DFT results

* Sr₃Ca₃SeTeS₄ [C2, #5], 2 + 2 superlattice: DFT (PBEsol) theoretical band gap 1.84 eV
* LaNi [P6₃/mmc, #194]: AM05 theoretical band gap 0.00 eV [measured: LaNi (Cmcm): band gap = 0 eV (a metal, no gap)]
* SrCaAgMg [P1̄, #2], 2 + 2 superlattice: hybrid DFT (HSE06) theoretical band gap 0.00 eV
* CuPtAl₃ [P2/m, #10], 1 + 1 superlattice: HISS theoretical band gap 0.00 eV